DFT results

Compound, Symmetry, Theory, Result
BaVF6, R-3m, HSE06 hybrid DFT, highest spin moment of any atom 0.837 μ_B
MnCo2Al, Fm-3m, r2SCAN+SOC, highest spin moment of any atom 2.944 μ_B; maximum absolute m_orb over all atomic sites 0.011 μ_B